Computed values

Crystal  Space group  System  Theory  Remark  Result  experiment
C$_{3}$H$_{4}$I$_{2}$O$_{2}$  P2$_{1}$/c, monoclinic  -  LDA  -  calculated smallest valence-to-conduction band gap at the same k-point 2.705 eV  -
Mg$_{5}$SnS$_{4}$Te$_{2}$  P3m1, trigonal  at the lattice parameters of Mg$_{5}$ZnS$_{4}$Te$_{2}$  CAM-B3LYP  -  calculated smallest valence-to-conduction band gap at the same k-point 4.756 eV  -
Li$_{5}$AgO$_{4}$  C2/m, monoclinic  -  HSE06  -  calculated smallest valence-to-conduction band gap at the same k-point 3.013 eV; optical transition energy (median) 6.174 eV  -
C$_{6}$H$_{16}$Al$_{2}$Cl$_{4}$N$_{2}$  P$\bar{1}$, triclinic  -  r2SCAN+D3(BJ)  -  calculated smallest valence-to-conduction band gap at the same k-point 6.324 eV  -
Ga3Se2S  P3m1  -  vdW-DF-cx  -  calculated smallest valence-to-conduction band gap at the same k-point 1.037 eV  -
GaAl$_{5}$P$_{5}$As  P3m1, trigonal  (0001) in-plane biaxial strain of -2.4%  MS2  -  calculated smallest valence-to-conduction band gap at the same k-point 2.451 eV  -
BeHgSiSe$_{4}$  I$\bar{4}$, tetragonal  at the lattice parameters of BeHgGeSe$_{4}$  PBEsol+D3(BJ)  -  calculated smallest valence-to-conduction band gap at the same k-point 1.354 eV  -
ZrMoWO$_{8}$  Cm, monoclinic  -  GLLB-SC  -  calculated smallest valence-to-conduction band gap at the same k-point 5.071 eV  -
Ce$_{2}$HfO$_{6}$  P$\bar{3}$m1, trigonal  uniaxial strain ε = -2% along [0001]  LAK  -  calculated smallest valence-to-conduction band gap at the same k-point 1.879 eV  -
ZnGa$_{2}$SnO$_{6}$  R3, rhombohedral  uniaxial strain ε = +2% along [11$\bar{2}$0]  DSH  -  calculated smallest valence-to-conduction band gap at the same k-point 4.721 eV  -
SnO$_{2}$  Ama2, orthorhombic  -  TASK  -  calculated smallest valence-to-conduction band gap at the same k-point 3.927 eV  SnO2 (P42/mnm): band gap = 3.5 eV (n-type electrode)
Li2Ta2SeTe3  P3m1  -  HSE06  -  calculated smallest valence-to-conduction band gap at the same k-point 1.128 eV; harmonic average of the effective mass of holes over crystal directions 0.676 m₀  -
Na2AlH5  P4/mmm  +2.4% biaxial strain in the (110) plane  DD-PBE0  -  calculated smallest valence-to-conduction band gap at the same k-point 4.596 eV; optical transition energy (median) 9.543 eV  -
AuGaS$_{2}$  P4$_{2}$/m, tetragonal  -  M05-2X  -  calculated smallest valence-to-conduction band gap at the same k-point 7.028 eV  -
C$_{18}$H$_{14}$O$_{2}$Se$_{2}$  P$\bar{1}$, triclinic  pressure: 4 GPa  HSEsol  -  calculated smallest valence-to-conduction band gap at the same k-point 1.276 eV  -
Rb$_{2}$TeCl$_{4}$Br$_{2}$  I4/mmm, tetragonal  uniaxial strain ε = +1.6% along [110]  HSE06  -  calculated smallest valence-to-conduction band gap at the same k-point 3.332 eV; harmonic average of the effective mass of holes over crystal directions 1.367 m₀  -
ordered MgMo$_{0.75}$W$_{0.25}$N$_{2}$  Imm2, orthorhombic  (001) in-plane biaxial strain of -2%  r2SCAN  -  calculated smallest valence-to-conduction band gap at the same k-point 1.590 eV  -
InAlBP$_{3}$  Imm2, orthorhombic  -  PBEsol+D3(BJ)  -  calculated smallest valence-to-conduction band gap at the same k-point 0.486 eV  -
PbSrTi$_{2}$O$_{6}$  P4/mmm, tetragonal  -  optB88-vdW  -  calculated smallest valence-to-conduction band gap at the same k-point 2.036 eV  -
WS$_{2}$F$_{2}$  Cmcm, orthorhombic  -  r2SCANh  -  calculated smallest valence-to-conduction band gap at the same k-point 2.179 eV  -
Hg$_{6}$TeSe$_{5}$  P1, triclinic  -  HSE06  -  calculated smallest valence-to-conduction band gap at the same k-point 1.060 eV  -
K$_{2}$CdSnI$_{6}$  R3, rhombohedral  +2% biaxial strain parallel to (0001), zero out-of-plane strain  HSE06  -  calculated smallest valence-to-conduction band gap at the same k-point 2.391 eV; harmonic average of the effective mass of holes over crystal directions 0.883 m₀; energy difference ΔE with respect to the unstrained lattice 3.595 meV/atom; mean in-plane stress σ$_{∥}$ (positive = tensile) 0.615 GPa  -
BiGaSeO$_{6}$  P312, trigonal  -  PBEsol  doubtful: two programs disagree under PBEsol  calculated smallest valence-to-conduction band gap at the same k-point 1.594 eV  -
LiHSe  Pmc2$_{1}$, orthorhombic  at the lattice parameters of LiHS  PBEsol  -  calculated smallest valence-to-conduction band gap at the same k-point 2.292 eV  -